DFT results

With PET-OMat-S (machine-learned potential), we obtain for Co5Al (space group P4/mmm) (remark: doubtful: the cell is unstable against strain in DFT) a bulk modulus B of 175 GPa.
Calculations on Fe5WSi4 (space group P4/mmm) with hybrid DFT (HSE06) yield a bulk modulus B of 303 GPa.
With DFT (PBEsol), we obtain for BaSrHgGe (space group F-43m) (on the lattice of BaSrHgSn) a bulk modulus B of 24 GPa.
Calculations on MnIrZn4 (space group C2/m) with PET-OMat-S (machine-learned potential) yield a bulk modulus B of 129 GPa.
Calculations on Ti4AuZn3 (space group P4/mmm) with DFT (PBEsol) yield a bulk modulus B of 130 GPa.
Calculations on Ag3Cd (space group Pm-3m) (constrained to the Ag3In lattice) with DFT (r2SCAN) yield a bulk modulus B of 84 GPa.
Calculations on PbGe2Se3 (space group P21/m) with PET-OMat-S (machine-learned potential) yield a bulk modulus B of 18 GPa.
Calculations on Co3PtNi2 (space group P3m1) with MACE-MPA-0 (machine-learned potential) yield a bulk modulus B of 205 GPa.
Calculations on Sn2PbSi5 (space group Cmm2) with SevenNet-0 (machine-learned potential) (remark: doubtful: it relaxed to a cell whose proportions differ from the given one's by over 8%) yield a bulk modulus B of 58 GPa.
Calculations on MnPd5Ni6 (space group Pmm2) with MACE-MPA-0 (machine-learned potential) yield a bulk modulus B of 165 GPa.
With vdW-DF-C09, we obtain for B1 InP (1 GPa) a bulk modulus B of 82 GPa. Experiment gives InP (6-coordinate, Fm-3m) a bulk modulus of 130 GPa (high-pressure phase).
Calculations on YGaBr6 (space group Fm-3m) with AM05 yield a bulk modulus B of 33 GPa.
With PET-OMAD-S (machine-learned potential), we obtain for V4GaB (space group P4/mcc) a bulk modulus B of 188 GPa.
Calculations on HfCr6P4 (space group P-6m2) with hybrid DFT (HSE06) yield a bulk modulus B of 250 GPa.
With PET-OMat-S (machine-learned potential), we obtain for Ca2Pd3As (space group R-3m) a bulk modulus B of 82 GPa.
With PET-OMAD-S (machine-learned potential), we obtain for In2AlAs3 (space group P-3m1) a bulk modulus B of 69 GPa.